SnS2 (R-3m) was studied in an optimally tuned hybrid (PBE-based, with a spin-orbit correction), where its calculated optimally tuned hybrid-functional separation between the lowest direct gap and the fundamental gap equals 0.25 eV. Within an optimally tuned hybrid (PBE-based, with a spin-orbit correction), rhombohedral ZnHfO₃ (No. 167) is found to have a calculated optimally tuned hybrid-functional separation between the lowest direct gap and the fundamental gap of 0.00 eV. ilmenite-type MgGeO₃ was studied in an optimally tuned hybrid (PBE-based, with a spin-orbit correction), where its calculated optimally tuned hybrid-functional separation between the lowest direct gap and the fundamental gap equals 0.13 eV. RbCu2VS4 (Ama2) was studied in an optimally tuned hybrid (PBE-based, with a spin-orbit correction), where its calculated optimally tuned hybrid-functional separation between the lowest direct gap and the fundamental gap equals 0.09 eV.